WReS3Te in P3m1 | r²SCAN+rVV10 | calculated E<sub>gap</sub>: 0.0 eV
SrSnSeTe in Pmm2 | GGA-PBEsol | calculated E<sub>gap</sub>: 0.3 eV
anatase (titanium dioxide) | HSE06 | calculated E<sub>gap</sub>: 3.6 eV; vs observed: band gap 3.2 eV (anatase, bulk)
In2PdNi in P4/mmm, +4.5% shear strain between [001] and [100] | HSE06 | calculated E<sub>gap</sub>: 0.0 eV
Au<sub>6</sub>InSn in #225 | GAM | calculated E<sub>gap</sub>: 0.0 eV
KZn2AlS4 in I-42m | DSH | calculated E<sub>gap</sub>: 3.6 eV
ZrPdNiSi<sub>2</sub> in #119 | HSE06 | calculated E<sub>gap</sub>: 0.0 eV
CaCdAl<sub>8</sub>O<sub>14</sub> in #5 | HSE06 | calculated E<sub>gap</sub>: 5.2 eV
AgAlSe2 in R-3m | WC | calculated E<sub>gap</sub>: 0.8 eV; vs observed: AgAlSe2 (chalcopyrite, I-42d): band gap 2.55 eV
ordered In<sub>0.8</sub>Al<sub>0.2</sub>Sb<sub>0.2</sub>P<sub>0.8</sub> in #44 | r²SCAN | calculated E<sub>gap</sub>: 0.9 eV
Ti<sub>2</sub>Ag in #139, -1.5% uniaxial strain along [001], other dimensions held | HSE12s | calculated E<sub>gap</sub>: 0.0 eV
wolframite-type InVO4 in P2/c, +1.5% biaxial strain in the (100) plane | HSE12s | calculated E<sub>gap</sub>: 3.2 eV